Compound & Case & Method & Remark & Result \\
\hline
Sb transport along the Σ11 (113)/[1-10] symmetric tilt grain boundary in face-centred cubic Rh & - & PBEsol & the same calculation in r2SCAN missed its lab check & Q = E_f + Em along [1-10] (E_f = 0 if no defect must form) 2.46 eV; Q = E_f + Em along [33-2] (E_f = 0 if no defect must form) 3.37 eV; activation energy difference relative to bulk diffusion, along the easiest direction -1.24 eV; minimum Qgb plus segregation energy, relative to lattice diffusion -1.59 eV \\
Nb self-diffusion in bulk bcc Nb & - & RPBE & the same calculation in r2SCAN missed its lab check & activation energy for diffusion (including any defect formation energy) 3.07 eV \\
Zr diffusion along the Σ5 (310)[001] symmetric tilt grain boundary in fcc Cu & - & RPBE & the same calculation in r2SCAN missed its lab check; may depend on the cell's width & Q = E_f + Em along [001] (E_f = 0 if no defect must form) 1.95 eV; activation energy difference relative to bulk diffusion, along the easiest direction 0.57 eV; minimum Qgb plus segregation energy, relative to lattice diffusion -0.83 eV \\
C diffusion along the bcc W Σ3[1-10](111) STGB & - & PBEsol & the same calculation in r2SCAN missed its lab check & Q = E_f + Em along [1-10] (E_f = 0 if no defect must form) 2.63 eV; Q = E_f + Em along [11-2] (E_f = 0 if no defect must form) 2.63 eV; activation energy difference relative to bulk diffusion, along the easiest direction 1.07 eV; minimum Qgb plus segregation energy, relative to lattice diffusion -2.04 eV \\
Au diffusion along the coincidence interface of Cu(111) with Ti-terminated TiN(111) & matched at 4:3 surface cells, rotated by 30°, TiN strained by -2.4% and -2.4% & PBEsol & the same calculation in r2SCAN missed its lab check; an idealized interface & Q = E_f + Em along [-101] (E_f = 0 if no defect must form) 1.56 eV; Q = E_f + Em along [1-21] (E_f = 0 if no defect must form) 1.56 eV \\
grain-boundary diffusion of Ge along the (10-12)[1-210] symmetric tilt boundary of hcp Ru & - & r2SCAN & this method missed its lab check & Q = E_f + Em along [1-210] (E_f = 0 if no defect must form) 3.41 eV; Q = E_f + Em along [10-1-1] (E_f = 0 if no defect must form) 3.91 eV \\
S diffusion along the coincidence interface of Cu(111) with C-terminated 3C-SiC(-1-1-1) & 13:9 supercell match, relative rotation 13.9°, with the strain (-1.4% and -1.4%) applied to SiC & RPBE & the same calculation in r2SCAN missed its lab check; an idealized interface; may depend on the cell's width & Q = E_f + Em along [-101] (E_f = 0 if no defect must form) 1.62 eV; Q = E_f + Em along [1-21] (E_f = 0 if no defect must form) 1.62 eV; activation energy difference relative to bulk diffusion, along the easiest direction 0.34 eV; minimum Qgb plus segregation energy, relative to lattice diffusion -0.62 eV \\
Au diffusion along the coincidence interface of Rh(111) with Al-terminated α-Al2O3(0001) & matched at 3:1 surface cells, rotated by 30°, Al2O3 strained by -2.2% and -2.2% & RPBE & the same calculation in r2SCAN missed its lab check; an idealized interface; the cell's two interfaces act on each other across the thin layer & Q = E_f + Em along [-101] (E_f = 0 if no defect must form) 2.29 eV; Q = E_f + Em along [1-21] (E_f = 0 if no defect must form) 2.29 eV; activation energy difference relative to bulk diffusion, along the easiest direction -0.90 eV; minimum Qgb plus segregation energy, relative to lattice diffusion -1.19 eV \\
N diffusion along the coincidence interface of Ru(0001) with Ti(0001) & coincidence lattice with 16:13 surface cells, θ = 13.9°, ε(Ti) = 2.2%, 2.2% & PBEsol & the same calculation in r2SCAN missed its lab check; an idealized interface; the defect probably lies lower away from the interface & Q = E_f + Em along [2-1-10] (E_f = 0 if no defect must form) 0.39 eV; Q = E_f + Em along [01-10] (E_f = 0 if no defect must form) 0.39 eV; activation energy difference relative to bulk diffusion, along the easiest direction -0.67 eV; minimum Qgb plus segregation energy, relative to lattice diffusion -4.39 eV \\
N diffusion in bulk fcc Au & - & r2SCAN & this method missed its lab check & activation energy for diffusion (including any defect formation energy) 0.72 eV \\
Ru transport along the Σ9 (221) symmetric [1-10]-tilt grain boundary in face-centered cubic Ir & - & RPBE & the same calculation in r2SCAN missed its lab check & Q = E_f + Em along [1-10] (E_f = 0 if no defect must form) 2.75 eV; Q = E_f + Em along [11-4] (E_f = 0 if no defect must form) 2.90 eV \\
Th interface diffusion at the Ir(111) ∥ α-Al2O3(0001) CSL interface (Al-terminated) & 3:1 supercell match, relative rotation 30°, with the strain (-1.1% and -1.1%) applied to Al2O3 & r2SCAN & this method missed its lab check; an idealized interface; the cell's two interfaces act on each other across the thin layer & Q = E_f + Em along [-101] (E_f = 0 if no defect must form) 2.87 eV; Q = E_f + Em along [1-21] (E_f = 0 if no defect must form) 2.87 eV; activation energy difference relative to bulk diffusion, along the easiest direction -0.13 eV; minimum Qgb plus segregation energy, relative to lattice diffusion -3.45 eV \\
Si self-diffusion along the Σ9 (221)[1-10] symmetric tilt grain boundary in diamond-cubic Si & defect charge state 0 & DD-PBE0 & not checked against measurements & Q = E_f + Em along [1-10] (E_f = 0 if no defect must form) 3.19 eV; Q = E_f + Em along [11-4] (E_f = 0 if no defect must form) 3.97 eV \\
Ta self-diffusion along the Σ3 (112)[1-10] symmetric tilt grain boundary in bcc Ta & - & r2SCAN & this method missed its lab check & Q = E_f + Em along [1-10] (E_f = 0 if no defect must form) 3.50 eV; Q = E_f + Em along [11-1] (E_f = 0 if no defect must form) 3.17 eV; activation energy difference relative to bulk diffusion, along the easiest direction -0.72 eV \\
Mg diffusion along the Σ3 (112)[1-10] symmetric tilt grain boundary in bcc Mo & - & PBEsol & the same calculation in r2SCAN missed its lab check & Q = E_f + Em along [1-10] (E_f = 0 if no defect must form) 3.86 eV; Q = E_f + Em along [11-1] (E_f = 0 if no defect must form) 3.66 eV; activation energy difference relative to bulk diffusion, along the easiest direction -0.49 eV; minimum Qgb plus segregation energy, relative to lattice diffusion -0.47 eV \\